First-principles data

(100) face of β-ZrF4, reaction Zr* + 4 F* + 2 PMe3(g) → Zr vacancy + ZrF4(PMe3)2(g) at a top Zr atom (originally bonded to 6 F), cell area 1.54 nm² / rev-vdW-DF2//r²SCAN+rVV10 (remark: not checked against measurements) / overall reaction energy per atom removed 1.15 eV
fluorinated α-phase Al2O3(0001) with 15.3 F per square nanometre, reaction Al* + 3 F* + 2 HNMe2(g) → Al vacancy + AlF(NMe2)2(g) + 2 HF(g) at a top Al atom (originally bonded to 3 O and 3 F), cell area 1.37 nm² / HSE06-D3(BJ)//r²SCAN+rVV10 (remark: r2SCAN+rVV10 missed its lab check on which materials etch) / overall reaction energy per atom removed 6.48 eV
α-AlF3(01-12) decorated with a single added AlF3 unit, reaction Al* + 3 F* + 2 HBr(g) → AlFBr2(g) + 2 HF(g) at the added Al atom (originally bonded to 5 F), cell area 1.92 nm² / rev-vdW-DF2//r²SCAN+rVV10 (remark: r2SCAN+rVV10 missed its lab check on which materials etch) / overall reaction energy per atom removed 3.34 eV